| Formula | Space group | Case | Method | Result | measured |
|---|---|---|---|---|---|
| tetragonal Mg2GeSe4 | I-4 | - | r2SCAN+rVV10 | D_calc 4.02 g/cc; energy relative to the most stable decomposition products 68 meV per atom; cohesive energy Ec 3.57 eV atom⁻¹ | - |
| tetragonal BPSe4 | I-4 | - | r2SCAN+rVV10 | D_calc 4.39 g/cc; energy relative to the most stable decomposition products 27 meV per atom; cohesive energy Ec 3.58 eV atom⁻¹ | - |
| Hf2TiSe2S4 | R-3m | - | DFT-r2SCAN | D_calc 5.37 g/cc; energy relative to the most stable decomposition products 5 meV per atom; cohesive energy Ec 5.44 eV atom⁻¹; density of states at the Fermi level 0.03 per eV per atom | - |
| D022-ScAl3 | I4/mmm | spin-paired calculation | DFT-r2SCAN | D_calc 2.97 g/cc; cohesive energy Ec 4.08 eV atom⁻¹; density of states at the Fermi level 0.47 per eV per atom | ScAl3 (Pm-3m): density 3.032 g/cm³ (X-ray density) |